Simulation summary

Mg4Ag5Zn, (110) film, about 9 Å thick, with Cd for the outermost Mg; optB88-vdW (remark: doubtful); DOS within ~0.2 eV of E_F: 0.283 states/eV per atom
WCo2Pt in I-4m2, (100) surface, 5.5 Å film; r2SCAN+rVV10; DOS within ~0.2 eV of E_F: 0.804 states/eV per atom; spin polarization near the Fermi level: -21.10 %; maximum spin magnetic moment on a single atom: 1.958 Bohr magnetons
tetragonal MgLaPd2Zn in #119, (100) face, t_film = 8.0 Å; SOGGA (remark: doubtful); DOS within ~0.2 eV of E_F: 0.539 states/eV per atom
hexagonal Mg3ZnAl3Ge2 in #189, (10-10) face, t_film = 17.5 Å; HSE06; DOS within ~0.2 eV of E_F: 0.239 states/eV per atom
rhombohedral Mg3Ni2In2 in #166, (11-20) face, t_film = 11.2 Å; BEEF-vdW; DOS within ~0.2 eV of E_F: 0.452 states/eV per atom
tetragonal TaNi2Al5 in #139, (100) face, t_film = 3.9 Å; PBEsol; DOS within ~0.2 eV of E_F: 0.540 states/eV per atom
cubic MgPtIn in #216, (110) face, t_film = 6.7 Å; HSE06 (remark: doubtful); DOS within ~0.2 eV of E_F: 0.378 states/eV per atom
tetragonal Rh2ZnIn5 in #84, (001) face, t_film = 3.6 Å; r2SCAN+rVV10; DOS within ~0.2 eV of E_F: 0.686 states/eV per atom
hexagonal ordered Hf0.5Zr0.5N in #187, (11-20) face, t_film = 7.9 Å; PBEsol; DOS within ~0.2 eV of E_F: 0.544 states/eV per atom
Ta3NbV in C2/m; TASK; DOS within ~0.2 eV of E_F: 1.310 states/eV per atom
tetragonal YSc4Pd5 in #123, (110) face, t_film = 4.7 Å; PBEsol; DOS within ~0.2 eV of E_F: 0.819 states/eV per atom
orthorhombic Ti3PdAl2 in #65, (100) face, t_film = 3.8 Å; HLE17; DOS within ~0.2 eV of E_F: 2.031 states/eV per atom